Calculated properties

Calculations on BeZnSe2 (Pna21) with HSE06 yield a calculated bandgap of 3.65 eV.
Calculations on Ag3Zn (I4/mmm) with LDA yield a calculated bandgap of 0.00 eV.